compound	system	functional	remark	result
amorphous InGaZnO4	Zn atom (bonded to 5 O; 3.98 Å from the defect) at an O vacancy (charge 0; the missing O was bonded to 3 In and 1 Ga; nearest metals Ga at 1.4 Å, In at 1.9 Å, In at 2.2 Å, In at 2.6 Å and Ga at 3.4 Å)	HSE06 on r2SCAN geometries	such values missed their lab check; a learned potential made the glass	electric quadrupole interaction constant C_Q(⁶⁷Zn) 14.1 MHz
In-Zn-O in the amorphous phase (In:Zn at. ratio 1:3)	Zn atom (bonded to 4 O; 2.99 Å from the defect) at an O vacancy (charge 0; the missing O was bonded to 2 In and 2 Zn; nearest metals Zn at 1.5 Å, In at 1.9 Å, In at 2.4 Å, Zn at 2.6 Å and Zn at 3.0 Å)	r2SCAN	such values missed their lab check; a learned potential made the glass; it may ionize in a larger cell; includes a lasting rearrangement of the glass	electric quadrupole interaction constant C_Q(⁶⁷Zn) -13.9 MHz; ηQ 0.75
amorphous phase of In-Ga-Zn-O with 1:1:4 cation stoichiometry	Zn atom (bonded to 4 O; to 5 O without the defect; 2.49 Å from the defect) at an O vacancy holding one H (charge +1; as H on metal; the missing O was bonded to 1 Ga and 3 Zn; nearest metals Ga at 1.7 Å, Zn at 1.9 Å, Zn at 2.5 Å, Zn at 2.6 Å and Zn at 3.2 Å)	r2SCAN	such values missed their lab check; a learned potential made the glass; includes a lasting rearrangement of the glass	electric quadrupole interaction constant C_Q(⁶⁷Zn) 24.3 MHz; ηQ 0.33
amorphous phase of In-Ga-Zn-O with 1:3:6 cation stoichiometry	Zn atom (bonded to 4 O; to 5 O without the defect; 3.19 Å from the defect) at interstitial H (charge -1; as H on metal; nearest metals Ga at 1.6 Å, Zn at 2.0 Å, Zn at 2.1 Å, Zn at 3.2 Å and Zn at 3.3 Å)	LAK on r2SCAN geometries	such values missed their lab check; a learned potential made the glass; usually not the lowest form at this charge	electric quadrupole interaction constant C_Q(⁶⁷Zn) -18.8 MHz